Simulation summary

| Formula | Space group | Case | Method | Thin-film refractive index (n) at λ = 200 nm | k_film(200 nm) |
|---|---|---|---|---|---|
| triclinic Pb3MoO6 | P-1 | gap: HSE06, wavelength: 200, period: 100, width: 30, height: 150 | r2SCAN with the gap of HSE06, with independent particles | 2.37 | 1.37 |